Computed values

DD-RSH-CAM predicts that Er on In's site in In3AlAs4 [P-43m] (an ordered alloy) has a shortest Er–As bond length, q = 0 of 2.75 Å and a displacement of Er from the lattice site in charge state 0 of 0.02 Å.